{"formula": "ZnHgSSe", "sg": "P3m1", "case": "at 0.5 GPa", "xc": "r2SCAN", "mean atomic volume [Å³/atom]": 24.2}